Simulation summary

With BLYP, we obtain for Sn replacing Ga (4-fold site) in Sr<sub>2</sub>Pt<sub>4</sub>Ga<sub>3</sub>Bi [C222] (1 in every 9 substituted) a DOS within ~0.4 eV of E<sub>F</sub> of 0.422 states/eV per atom.

With r2SCAN+SOC, we obtain for Ge replacing As (site 3 of 4) in In<sub>3</sub>Al<sub>3</sub>N<sub>2</sub>As<sub>4</sub> [P3m1] (1 in every 12 substituted) a DOS within ~0.4 eV of E<sub>F</sub> of 0.117 states/eV per atom.

With DFT (PBEsol), we obtain for a neutral Zr-site vacancy in Zr<sub>2</sub>Zn<sub>3</sub> [P4/mbm] (30 atoms/cell) a DOS within ~0.4 eV of E<sub>F</sub> of 0.672 states/eV per atom.

With r2SCAN meta-GGA, we obtain for Pd2Cu2Ag3 [Cm] a DOS within ~0.4 eV of E<sub>F</sub> of 0.277 states/eV per atom and an E<sub>mix</sub> (ref. Pd<sub>2</sub>Ag<sub>5</sub> and Pd<sub>2</sub>Cu<sub>5</sub>, both C2/m) of 62.43 meV per atom.

With DFT (PBEsol), we obtain for neutral Al on the Fe site in WFe<sub>4</sub>Al [F-43m] (24 atoms/cell) a DOS within ~0.4 eV of E<sub>F</sub> of 0.986 states/eV per atom, a DOS spin polarization near E<sub>F</sub> of -6.78 %, a total spin magnetic moment of the cell of 19.48 μB and a largest atomic spin magnetic moment of 1.482 μB.

Calculations on Pt substituting for Cu in Sc2Cu2In [P4/mbm] (1 in 12) with DFT (PBEsol) yield a DOS within ~0.4 eV of E<sub>F</sub> of 0.655 states/eV per atom.

Calculations on Pt<sub>5</sub>In [C2/m] with DFT (PBEsol) yield a DOS within ~0.4 eV of E<sub>F</sub> of 0.890 states/eV per atom.

Calculations on Ti2WC2 [R3m] with r2SCAN+SOC yield a DOS within ~0.4 eV of E<sub>F</sub> of 0.270 states/eV per atom.